Simulation summary

| formula | system | functional | remark | elastic modulus C44 [GPa] | elastic modulus C55 [GPa] | elastic modulus C66 [GPa] |
|---|---|---|---|---|---|---|
| polar orthorhombic Hf0.5Zr0.5O2 whose cation sites are 6.25% La and 3.12% Si, with 1.56% of the O sites vacant to compensate | stress-free, one quasi-random Zr15Hf14La2SiO63 cell, single domain, axis 1 the long one and 3 along the polarization as counted from fluorite | HSE | not checked against measurements | 79 | 59 | 99 |
| Sc/F co-substituted polar orthorhombic ZrO2, Sc at 6.25% of the cation sublattice and F at 3.12% of the anion sublattice | stress-free, one quasi-random Zr30Sc2O62F2 cell, single domain, axis 1 the long one and 3 along the polarization as counted from fluorite | HSE | not checked against measurements | 87 | 80 | 117 |
| polar orthorhombic HfO2 (space group 29) with cation-site Sr at 3.12% and compensating O vacancies on 1.56% of the O sublattice | (001) film at -2% biaxial strain, one quasi-random Hf31SrO63 cell, single domain, axis 1 the long one and 3 along the polarization as counted from fluorite | r²SCAN | not checked against measurements | 98 | 97 | 140 |
| polar orthorhombic HfO2 (space group 29) with cation-site Fe at 6.25% and compensating O vacancies on 1.56% of the O sublattice | stress-free, one quasi-random Hf30Fe2O63 cell, single domain, axis 1 the long one and 3 along the polarization as counted from fluorite | r²SCAN+rVV10 | not checked against measurements | 86 | 82 | 125 |
| polar orthorhombic (Pca21) Hf0.75Zr0.25O2 with uncompensated vacancies on 1.56% of the O sites | stress-free, one quasi-random Hf24Zr8O63 cell, single domain, axis 1 the long one and 3 along the polarization as counted from fluorite | r²SCAN+rVV10 | not checked against measurements | 95 | 97 | 138 |
| polar orthorhombic HfO2 (space group 29) with cation-site Gd at 6.25% and compensating O vacancies on 1.56% of the O sublattice | (001) film at -3% biaxial strain, one quasi-random Hf30Gd2O63 cell, single domain, axis 1 the long one and 3 along the polarization as counted from fluorite | r²SCAN | not checked against measurements | 95 | 97 | 144 |
| ZrO2 (Pca2₁) | (101) film at +2% biaxial strain, single domain, axis 1 the long one and 3 along the polarization as counted from fluorite | r²SCAN | not checked against measurements | 77 | 59 | 100 |
| Pca2₁ HfO2 with 6.25% Ti on the cation sites | (111) film at -2% biaxial strain, one quasi-random Hf30Ti2O64 cell, single domain, axis 1 the long one and 3 along the polarization as counted from fluorite | LDA | not checked against measurements | 97 | 110 | 153 |
| polar orthorhombic HfO2 (space group 29) with cation-site Ca at 6.25% and compensating O vacancies on 3.12% of the O sublattice | (001) film at 0% biaxial strain, one quasi-random Hf30Ca2O62 cell, single domain, axis 1 the long one and 3 along the polarization as counted from fluorite | GGA-PBEsol | not checked against measurements | 83 | 76 | 109 |
| polar Pca2₁ phase of HfO2 with 3.12 cat.% Lu and 3.12 cat.% Nb | stress-free, one quasi-random Hf30LuNbO64 cell, single domain, axis 1 the long one and 3 along the polarization as counted from fluorite | GGA-PBEsol | not checked against measurements | 90 | 91 | 132 |
| polar Pca2₁ phase of Hf0.5Zr0.5O2 with 12.5 cat.% Ga and 12.5 cat.% Nb | stress-free, one quasi-random Hf12Zr12Ga4Nb4O64 cell, single domain, axis 1 the long one and 3 along the polarization as counted from fluorite | r²SCAN+rVV10 | not checked against measurements | 74 | 63 | 99 |
| polar Pca2₁ phase of ZrO2 with 6.25 cat.% Al and 3.12 cat.% W | stress-free, one quasi-random Zr29Al2WO64 cell, single domain, axis 1 the long one and 3 along the polarization as counted from fluorite | r²SCAN | not checked against measurements | 73 | 43 | 89 |